| Crystal | Space group | Functional | Relative energy of the half-Heusler form [meV per atom] |
|---|---|---|---|
| MgCuAs | #129 | r2SCAN | 29 |